First-principles data

1. cesium manganese chloride [Pm-3m, No. 221], under biaxial strain of -3% in the (001) plane: HLE17 largest atomic spin magnetic moment 4.555 μB